DFT results

gas-phase protolysis Ru(dmpd)2 + HI → Ru(dmpd)I + Hdmpd, Hdmpd: 2,4-dimethyl-1,3-pentadiene, dmpd: 2,4-dimethylpentadienyl / ωB97M-V//ωB97X-D3(BJ) (remark: this method missed its lab check on activation energies) / transition-state enthalpy at 298 K (relative to the separated reactants, singlet path, step 1 of 2) 7.8 kJ/mol
the reaction Si3H8* → SiH3SiH2SiH2* + H* on Ni/Si-terminated NiSi(111) precovered with 1.9 Me-amd per nm², 1.54 nm² cell, Me-amd: N,N'-dimethylacetamidinate / RPBE//rev-vdW-DF2 (remark: the layer rearranges into a higher form than its reference, and a lower one may exist; the search may have missed a lower arrangement of the layer; the saddle is mainly another motion than the bond's breaking; a reactant or product has no intact minimum; the clean surface's cell may differ in width; it binds differently on the clean surface) / energy of the transition state less that on the clean surface, both relative to the gas 0.25 eV
a-In-Ga-O (cation ratio In:Ga = 2:1), O atom (neighbours Ga at 1.86 Å (which has 4 O), Ga at 1.90 Å (5 O), In at 2.28 Å (6 O), In at 2.45 Å (6 O)), non-defective cell, melt-quench realization 2, spectrum broadened by 1 eV, photon energies calibrated using the experimental ZnO peak / r²SCAN with a full core hole (remark: such values missed their lab check; a learned potential made the glass) / onset of the O K-edge absorption (where the cross-section reaches 0.25 Mb) 532.52 eV / centroid of the O K-edge absorption (over 528 to 548 eV) 538.58 eV / peak energy of the O K-edge absorption (1st of 2 peaks) 534.8 eV / peak energy of the O K-edge absorption (2nd of 2 peaks) 538.6 eV
I/Si(100)-(2×1) with I-Si-Si-I dimers, etch step (*Si)2(*SiI)SiI + HCl(g) → (*Si)2SiICl + *SiHI (HCl breaking the Si-Si dimer bond), 1.18 nm² slab model / r²SCAN+rVV10 (remark: includes the strain of a crowded layer) / Si-Cl distance at the transition state (a bond that the reaction forms) 3.04 Å / Si-H distance at the transition state (a bond that the reaction forms) 1.78 Å / Cl-H distance at the transition state (a bond that the reaction breaks) 1.80 Å / Si-Si distance at the transition state (a bond that the reaction breaks) 2.84 Å / lower bound on the transition state's imaginary frequency 690 cm-1